First-principles data

single Co adatom on Cu(111) with 0.25 ML Ir substituted into the top layer by r2SCAN+rVV10 (remark: not checked against measurements; the added element's arrangement is assumed) => adatom migration barrier for hopping in the most favourable direction 0.497 eV